When an O vacancy with added H and F near the interface of nitrided SiO2 on the polar faces of 4H-SiC (0.9 Å into the amorphous SiO2 from interface 1, the Si face, (0001), of 4H-SiC against nitrided SiO2) is calculated with HISS (remark: one site in one model; not checked against measurements), the energy released on binding free H and F atoms, with the system held at charge +2 throughout is 9.27 eV, the energy released on binding free H and F atoms, with the system held at charge +1 throughout is 8.22 eV, the energy released on binding free H and F atoms, with the system held at charge 0 throughout is 8.53 eV, the binding energy (positive if bound) relative to a free H atom and a free F atom (Fermi level at the VBM of 4H-SiC) is 9.27 eV, the binding energy (positive if bound) relative to a free H atom and a free F atom (Fermi level at mid-gap of 4H-SiC) is 8.53 eV and the binding energy (positive if bound) relative to a free H atom and a free F atom (Fermi level at the CBM of 4H-SiC) is 8.53 eV.